{"compound": "GeO2", "space_group": "I41/amd", "method": "PBE0@PBE", "calculated largest eigenvalue gap in the neighborhood of the Fermi level [eV]": 4.938, "calculated gap between the highest occupied and lowest unoccupied levels [eV]": 4.938, "experiment": "GeO2 (rutile, P42/mnm): band gap 4.6 eV"}
{"compound": "AlGaN2", "space_group": "Pmc21, orthorhombic", "system": "(010) facet, 10.9 Å slab", "method": "PBE0@PBE", "VBM depth below vacuum [eV]": 7.08}
{"compound": "La3PTe2", "space_group": "I4/mmm", "system": "(110) surface, 6.3 Å film", "method": "r²SCAN", "workfunction [eV]": 2.92}
{"compound": "BeGeAs2", "space_group": "R3m", "system": "Si substituting for Ge, 1 in 7", "method": "GGA-PBEsol", "cell parameter a [angstrom]": 3.815, "lattice parameter c [angstrom]": 18.59, "average of the 4 shortest interatomic distances from the doping site [angstrom]": 2.383, "per-atom volume change ΔV/V0 [%]": -0.636}
{"compound": "Cd3MgTe4", "space_group": "P3m1, trigonal", "system": "neutral V_Te (site 1 of 4), 32-atom host supercell, chemical potentials taken from the elemental phases", "method": "GGA-PBE", "formation energy [eV]": 2.58}
{"compound": "NaCl-type potassium hydride", "system": "(001) facet, 11.2 Å slab", "method": "r²SCAN+D3(BJ)", "remark": "doubtful: the cell, or its vacuum, may be too small for this result", "electron affinity (EA) [eV]": 0.39}
{"compound": "Al2GeSiO7", "space_group": "Cm, monoclinic", "system": "(010) facet, 3.9 Å slab", "method": "PBE0@PBE", "VBM depth below vacuum [eV]": 7.45}
{"compound": "Pt2Sn2S2SbSe5", "space_group": "Cm, monoclinic", "system": "close dopant pair", "method": "PBE+D3(BJ)", "N(E) within ~0.4 eV of EF [states/eV per atom]": 0.357, "pair interaction energy E_int (negative values indicate attraction) [eV]": -0.025}
{"compound": "ZnMgO2", "space_group": "P4/mmm, tetragonal", "system": "(110) facet, 17.0 Å slab", "method": "GGA-PBEsol", "electron affinity (EA) [eV]": 3.21}
{"compound": "NiSi (nickel monosilicide)", "system": "film, in (100) orientation,, approximately 8 Å thick", "method": "GGA-PBEsol", "workfunction [eV]": 4.88}
{"compound": "tausonite (STO)", "system": "neutral V_O, supercell of 40 atoms", "method": "GGA-PBE", "remark": "doubtful", "net spin magnetization integrated over the cell [μ_B]": 0.000}
{"compound": "ZnAl2S4", "space_group": "I-4", "system": "Ge substituting for Al (site 1 of 2), 10% Ge", "method": "GGA-PBEsol", "net spin magnetization integrated over the cell [μ_B]": 0.999, "largest on-site spin moment [μ_B]": 0.186}
{"compound": "WGeSi", "space_group": "I4mm, tetragonal", "system": "Cu_Si, sublattice concentration 1/9", "method": "GGA-PBEsol", "energy of substitution [eV]": 1.21}
{"compound": "Mo2WHf5N8", "space_group": "Pm, monoclinic", "method": "PET-OMat-S (machine-learned potential)", "shear modulus (VRH average) [GPa]": 190.5, "Hill-averaged Young's modulus [GPa]": 468.4, "Γ-point frequency of the computational cell's topmost phonon branch [cm^-1]": 611.3, "energy of mixing ΔE_mix (reference states: W3MoN4 and Hf3MoN4, both in space group Pmn21) [meV per atom]": -60.07, "VRH Poisson's ratio": 0.230, "polycrystalline P-wave velocity [km s⁻¹]": 6.505}
{"compound": "GeSiP2", "space_group": "Cm", "method": "r²SCAN+D3(BJ)-ATM", "calculated direct band gap [eV]": 1.115}
{"compound": "Ga2IrLi", "space_group": "I4/mmm, tetragonal", "system": "Pd_Ir, biaxial ε∥ = +1.5% on (001), 12.5% Pd", "method": "DFT-LDA", "N(E) within ~0.4 eV of EF [states/eV per atom]": 0.377}